Computed values

formula; system; method; remark; result
the aqueous cleavage of the Y-O bond of YCl2(H2O)-OY(OH)2(H2O) (a cluster model of Y2O3) by HF; 3 further explicit waters, etchant at 1 mol/L, an alternative to the lowest path found, a path on which the metal first binds the new group; ωB97M-V/C-PCM//B3LYP-D4; "this method missed its lab check; the metal has fewer neighbors than in many solids, so may react far more easily than its film; the metal may hold too few waters; ωB97M-V's barriers on metals are below measured ones; forms with a further bridge, which can be much lower, were left out"; Gibbs free energy barrier at 25 °C (largest rise from the reactants or any preceding minimum) 99.1 kJ mol⁻¹
hydrolysis of the Si–N bond in the SiCN cluster model SiF₃-NHCH₃ by H2O in aqueous solution; associative pathway in pure water, 3 extra explicit H2O; ωB97M-V/SMD//B3LYP-D4; "this method missed its lab check; ωB97M-V's Si-N barriers are far below those from measured etch rates"; "Gibbs free energy barrier at 25 °C (largest rise from the reactants or any preceding minimum) 47.1 kJ mol⁻¹; log10 of the Eyring rate constant per bond (s⁻¹) in pure water at 25 °C 4.5"